[r2SCAN] ordered Si0.5Ge0.5 (R3m): volume = 21.4 Å³/atom
[PBEsol] ordered Sn0.5Ge0.5 (P63/mmc) (remark: doubtful): density of states within about 0.2 eV of the Fermi level = 0.475 states/eV per atom
[HSE06@PBE] ordered In1.5Al0.5O3 (R3), -1.6% isotropic strain within the (0001) plane: computed band gap = 3.20 eV
[PET-OMAD-S (machine-learned potential)] HfVN2 (R-3m): bulk modulus = 260 GPa
[PBE] LuAgZnP2 (P3m1): computed smallest direct gap = 0.816 eV
[PBE] Pt2PdTiSi4 (Pm): formation energy = -0.57 eV/atom
[PBEsol] La4Ni3O10 (I4/mmm): formation energy = -2.49 eV/atom
[PBE+D3(BJ)] ordered Al0.125Ga0.875P (P-6m2): computed band gap = 0.26 eV